Formula; Symmetry; Functional; Remark; Electron effective mass [electron masses]
BiSbS₂Te; No. 10; r²SCAN+D3(BJ); -; 0.20
In2GaAl3Sb6; P31m; DFT-PBEsol; -; 0.05
Ca₂ScTaO₆; No. 123; DFT-PBEsol; -; 0.57
Sr₂CaMoO₆; No. 12; revTPSS; -; 0.97
Pb₅S₄Te; No. 156; DFT-PBEsol; doubtful; 0.33
KNa₂Cu₃P₂; No. 166; r²SCAN+rVV10; -; 0.19
BaMgAsH; No. 129; DFT-PBEsol; -; 0.58
Pt4SeS3; I-42m; DFT-PBEsol; -; 0.98
SiBiSe₃; No. 162; rVV10; -; 0.13
CaTl₂Br₄; No. 12; DFT-PBEsol; -; 0.51
BeZnTeS; No. 6; r²SCAN+SOC; -; 0.30
Sc₅Al₃N₈; No. 47; DFT (r2SCAN); -; 0.28
K₂Li₂SnTe₄; No. 42; DFT (LDA); -; 0.45
Zn2GaPN4; I-4; DFT (r2SCAN); -; 0.30
Ca₂MgTe₂S; No. 71; BEEF-vdW; doubtful; 0.50
RbNa5H6; P-62m; DFT-PBEsol; -; 0.55
PdV₂O₆; No. 12; DFT (r2SCAN); -; 1.82
CaB2Se4; Cccm; hybrid DFT (HSE06); -; 0.49
InBiS₃; No. 62; SOGGA; -; 0.33
Ba₂TlInSb₂; No. 8; rev-vdW-DF2; doubtful; 0.43
Na₂AgBr₃; No. 71; DFT-PBEsol; -; 0.28
SrCaYAgSe₄; No. 10; rev-vdW-DF2; -; 0.41
Rb₄TlBr₅; No. 79; DFT (LDA); doubtful; 0.55
NaScPb2O6; R3; DFT (r2SCAN); -; 0.41
Ga₄S₄TeSe; No. 44; mBJ; -; 0.57
HgSiF₆; No. 148; DFT-PBEsol; -; 0.66
Cd6ZnS2Se5; R3m; DFT (r2SCAN); -; 0.11
Cs₂AuBr; No. 123; DFT-PBEsol; -; 0.31
In₂AlGaSe₄; No. 8; DFT-PBEsol; -; 0.24
CsNa₂H₃; No. 71; LMBJ; -; 0.61
Li₂TlCl₃; No. 71; optB86b-vdW; -; 0.57
ZnCdN4F4; C2/m; DFT (LDA); -; 0.81